formula  symmetry  system  method  remark  result
ordered SrGa₁.₅Al₀.₅  P6̄m2, no. 187  neutral interstitial Al (Alᵢ), 24-atom supercell  PBEsol+D3  -  average DOS within approximately ±0.4 eV of the Fermi level 0.454 states/eV per atom
MgPt₅Ga  P4/mmm, no. 123  In on the Ga site (InGa), 1 out of 4  optB88-vdW  -  average DOS within approximately ±0.4 eV of the Fermi level 0.751 states/eV per atom
CeMo₂CSi₂  P4/mmm, no. 123  neutral Ce vacancy (VCe), 24-atom supercell  rVV10  -  average DOS within approximately ±0.4 eV of the Fermi level 0.924 states/eV per atom
Mo₄Ni₃  Cmmm, no. 65  Cr on the Mo site (CrMo) (15-fold site), 1 out of 16  HISS  doubtful: the cells may be in different spin or electronic states, so their differences needn't come from the stated change  average DOS within approximately ±0.4 eV of the Fermi level 0.422 states/eV per atom
RhCo2NiAl4  R-3m  -  HSE03  -  average DOS within approximately ±0.4 eV of the Fermi level 0.230 states/eV per atom; spin polarisation of the electronic states near the Fermi level -0.84 %; max. atomic spin moment ms 1.423 Bohr magnetons
LaCu₂Zn₄  I4/mmm, no. 139  -  optB88-vdW  -  average DOS within approximately ±0.4 eV of the Fermi level 0.314 states/eV per atom
V₅S₄  I4/m, no. 87  Na on the vanadium site (Na_V) (7-fold site), 1 out of 15  BEEF-vdW  doubtful: the average over energy may be far from the value at the Fermi level itself, and can even change the other way  average DOS within approximately ±0.4 eV of the Fermi level 0.647 states/eV per atom
Pd₂B  Pnnm, no. 58  Al on the B site (AlB), 1 out of 8  HSE  -  average DOS within approximately ±0.4 eV of the Fermi level 0.210 states/eV per atom
Pt₂InS₃  P3̄m1, no. 164  -  r²SCAN  -  average DOS within approximately ±0.4 eV of the Fermi level 0.292 states/eV per atom
Pd₂Ge  P31m, no. 157  As on the Pd site (AsPd) (11-fold site), 1 out of 18  MS-B86bl  -  average DOS within approximately ±0.4 eV of the Fermi level 0.233 states/eV per atom
La2Ag3CuSn4  P-4m2  neutral Sn vacancy (site 3 of 3), 30-atom cell  HSE  -  average DOS within approximately ±0.4 eV of the Fermi level 0.341 states/eV per atom
Y₂Ni₄CuP₃  P4̄m2, no. 115  neutral Cu-on-Ni antisite defect (CuNi) (site 3 of 3), 40-atom supercell  GGA-PBEsol  -  average DOS within approximately ±0.4 eV of the Fermi level 0.527 states/eV per atom
Ge₃Si₂C  P3m1, no. 156  neutral Si-on-Ge antisite defect (SiGe) (next to 1 C), 54-atom supercell  DFT-LDA  -  average DOS within approximately ±0.4 eV of the Fermi level 0.121 states/eV per atom
rock-salt cadmium selenide  -  Pb on the Cd site (PbCd), 1 out of 16  GGA-PBEsol  -  average DOS within approximately ±0.4 eV of the Fermi level 0.307 states/eV per atom
edgarite (Nb₃FeS₆)  -  In on the Fe site (InFe), 1 out of 4  r²SCAN  doubtful: the run may have ended in a false, metastable or unconverged electronic or spin state  average DOS within approximately ±0.4 eV of the Fermi level 0.316 states/eV per atom; spin polarisation of the electronic states near the Fermi level 24.03 %; net μ_spin per cell 2.752 Bohr magnetons; max. atomic spin moment ms 1.324 Bohr magnetons
MnMo₅Ru₂C₄N₄  P3̄m1, no. 164  far configuration  AM05  -  average DOS within approximately ±0.4 eV of the Fermi level 0.589 states/eV per atom